Computed values

| Crystal | Symmetry | Method | Remark | ΔH_f [eV per atom] |
|---|---|---|---|---|
| BeZnS₂ (beryllium zinc sulfide) | P3m1, no. 156 | WC | - | -0.93 |
| HfPdZn₄ intermetallic | P6/mmm, no. 191 | r2SCAN | - | -0.34 |
| ZnMoN₂ (zinc molybdenum nitride) | P6₃/mmc, no. 194 | HSE06 | - | -0.31 |
| CaPd₂Ag₄ intermetallic | I4/mmm, no. 139 | PBEsol | - | -0.22 |
| PdPbF₆ (palladium lead fluoride) | R3̄, no. 148 | HSE06 | doubtful: it relaxed to a cell whose proportions differ from the given one's by over 8% | -1.81 |
| scandium monotelluride | P4/nmm, no. 129 | HSE06 | doubtful: it includes the strain energy of another functional's geometry | -1.27 |
| Cs₃ZnF₆ (cesium zinc fluoride) | P1̄, no. 2 | r2SCAN | - | -2.60 |
| Be₂CdZn₂Se₅ (beryllium cadmium zinc selenide) | R3m, no. 160 | r2SCAN+SOC | - | -0.79 |